Calculated properties

According to r2SCAN+rVV10, orthorhombic Ga1 K2 Li1 Sb2 [No. 72] has a mean K Bader volume of 23.7 Å^3, a mean Li Bader volume of 4.2 Å^3, a mean Ga Bader volume of 19.6 Å^3 and a mean Sb Bader volume of 53.1 Å^3.
At the DFT (r2SCAN) level, monoclinic Rh3 Si5 Y2 [No. 15] shows a mean Y Bader volume of 14.5 Å^3, a mean Rh Bader volume of 19.9 Å^3 and a mean Si Bader volume of 14.8 Å^3.
According to DFT (r2SCAN), monoclinic O7 Rb2 W2 [No. 14] has a mean Rb Bader volume of 24.6 Å^3, a mean W Bader volume of 9.1 Å^3 and a mean O Bader volume of 14.7 Å^3.
According to DFT (r2SCAN), tetragonal F6 Fr1 Nb1 [No. 132] has a mean Fr Bader volume of 42.8 Å^3, a mean Nb Bader volume of 8.5 Å^3 and a mean F Bader volume of 17.9 Å^3.